At the LAK level, the Y-Ti-In compound Y₂TiIn₂ (#71) shows an electronic density of states near the Fermi level (within about 0.2 eV) of 0.475 states/eV per atom, a degree of spin polarisation around EF of 30.60 % and a maximum site-projected spin moment of 1.283 Bohr magnetons.